DFT results

compound	symmetry	case	method	remark	change in unrelaxed cleavage energy per Fe atom with respect to the pristine crystal [eV]	peak cohesive stress in unrelaxed cleavage, approximated by the stress at r2SCAN's peak-stress opening [GPa]	peak traction change Δσ_max/σ_max,0 relative to the pure crystal (estimated at the r²SCAN peak opening) [%]
Rh	Fm3̄m	cleavage fracture on a (111) plane decorated with Fe_Rh substitutional defects, Fe areal density 4.0 nm⁻², i.e. 1 per 4 in-plane primitive cells, uncharged cell, interlayer spacing 2.19 Å at the cut	r2SCAN+rVV10 on r2SCAN geometries	not checked against measurements; r2SCAN probably overstates the clean faces' magnetism	-0.01	36.3	-2.1